With rev-vdW-DF2, we obtain for the band of the twist of SiH2 bonded to Cl and Ge (one mode per cell) at the reacting site after the step SiH2Cl2(g) → SiH2Cl* + Cl* (at the two atoms of one dimer (bare Si and bare Ge)) on (2×1) Si(001) with H termination everywhere else (simulation cell of 2.4 nm²) (remark: not checked against measurements; the product may have lower forms) an integrated IR absorption intensity per cell, polarised along the surface normal of 0.0 km/mol.

Calculations on the band of the scissor of SiH2 bonded to I and O (one mode per cell) at the reacting site after the step O-H* + SiH2I2 → O-SiH2I* + HI on α-cristobalite SiO2(101) surface with 4.9 single silanol groups per nm² (simulation cell of 1.6 nm²) with r2SCAN+rVV10 (remark: not checked against measurements; the product may have lower forms) yield an integrated IR absorption intensity per cell, polarised along the surface normal of 8.7 km/mol.

With r2SCAN+rVV10, we obtain for the band of the torsion of CH3 bonded to N (the lower in wavenumber of 2 such; one mode per cell) at the reacting site after the step N-H* + HfCp(NMe2)3 → N-Hf(C5H5)(NMe2)2* + HNMe2 on β-Si3N4(0001) with 6.0 NH2/nm² and 6.0 NH/nm² (simulation cell of 1.5 nm²) (remark: not checked against measurements; the product may have lower forms; less sure, as it couples to atoms that were held) an integrated IR absorption intensity per cell, polarised along the surface normal of 0.0 km/mol.